CsNiHfS3 (#2)
functional: r2SCAN
average partial charge on cesium by Bader partitioning: 0.82 e
average partial charge on nickel by Bader partitioning: 0.44 e
average partial charge on hafnium by Bader partitioning: 2.21 e
average partial charge on sulfur by Bader partitioning: -1.16 e

C4H6Ag2F6O7S2 (#2)
functional: r2SCAN+rVV10
average partial charge on silver by Bader partitioning: 0.76 e
average partial charge on hydrogen by Bader partitioning: 0.14 e
average partial charge on carbon by Bader partitioning: 1.04 e
average partial charge on oxygen by Bader partitioning: -1.34 e
average partial charge on sulfur by Bader partitioning: 3.44 e
average partial charge on fluorine by Bader partitioning: -0.67 e

Y2RhSi2 (#127)
functional: r2SCAN
average partial charge on yttrium by Bader partitioning: 1.55 e
average partial charge on rhodium by Bader partitioning: -1.21 e
average partial charge on silicon by Bader partitioning: -0.95 e

Ca4Pd2Pt (R-3m)
functional: r2SCAN
average partial charge on calcium by Bader partitioning: 1.31 e
average partial charge on palladium by Bader partitioning: -1.77 e
average partial charge on platinum by Bader partitioning: -1.69 e

RbSnS4 (#14)
functional: r2SCAN+rVV10
average partial charge on rubidium by Bader partitioning: 0.85 e
average partial charge on tin by Bader partitioning: 1.64 e
average partial charge on sulfur by Bader partitioning: -0.62 e

Y6Ge3TeSe2 (#12)
functional: r2SCAN+rVV10
average partial charge on yttrium by Bader partitioning: 1.75 e
average partial charge on germanium by Bader partitioning: -2.06 e
average partial charge on tellurium by Bader partitioning: -1.39 e
average partial charge on selenium by Bader partitioning: -1.47 e

WMo2 (#139)
functional: r2SCAN
average partial charge on tungsten by Bader partitioning: -0.10 e
average partial charge on molybdenum by Bader partitioning: 0.05 e

TlBa2O3Br (#129)
functional: r2SCAN
average partial charge on thallium by Bader partitioning: 1.48 e
average partial charge on barium by Bader partitioning: 1.56 e
average partial charge on bromine by Bader partitioning: -0.76 e
average partial charge on oxygen by Bader partitioning: -1.28 e